Simulation summary

one Nb atom on a substrate-free 1H-MoTe2 single layer with an isolated Te vacancy in the upper atomic plane of Te by rev-vdW-DF2 on r2SCAN+rVV10 geometries (remark: not checked against measurements; the top is a crossing of two electronic states; assumes that the spin changes freely; leaving the opening costs more) => trans-sheet penetration energy barrier measured from the deepest adsorption or binding site 4.41 eV
Cd adatom on free-standing 1L 1H-MoTe2 with one V_Mo point defect by HSE06+rVV10 on r2SCAN+rVV10 geometries (remark: not checked against measurements; assumes that the spin changes freely) => trans-sheet penetration energy barrier measured from the deepest adsorption or binding site 1.83 eV
one Sb atom on defect-free freestanding single-layer 1T-ZrS2 by rev-vdW-DF2 on r2SCAN+rVV10 geometries (remark: not checked against measurements) => trans-sheet penetration energy barrier measured from the deepest adsorption or binding site 2.57 eV
one carbon atom on suspended defect-free monolayer 1H-MoS2 by RPBE-D3(0) on r2SCAN+rVV10 geometries (remark: r2SCAN+rVV10 missed the one such barrier measured; bonds of the sheet break open; only between two bound sites, not for getting free; a lower state that displaces an atom of the sheet isn't counted; partly strain, at r2SCAN+rVV10's lattice constant) => E_pen from the most stable site 0.97 eV
single V atom on freestanding GaS monolayer with one S vacancy in the top S layer by HSE06+rVV10 on r2SCAN+rVV10 geometries (remark: not checked against measurements) => trans-sheet penetration energy barrier measured from the deepest adsorption or binding site 2.57 eV
single Zn atom on free-standing ML 1H-MoTe2 with one empty Te column by rev-vdW-DF2 on r2SCAN+rVV10 geometries (remark: not checked against measurements; the path didn't fully converge; may not be converged; assumes that the spin changes freely; leaving the opening costs more; at its deepest site the atom has taken the place of one Mo, which it pushed off) => trans-sheet penetration energy barrier measured from the deepest adsorption or binding site 0.72 eV